{"formula": "Mg2In2S3Te2", "sg": "P-3m1, No. 164", "xc": "rev-vdW-DF2", "bulk modulus [GPa]": 32}
{"formula": "Zr4NbV3W4", "sg": "P2/m, No. 10", "xc": "DFT-PBEsol", "bulk modulus [GPa]": 190}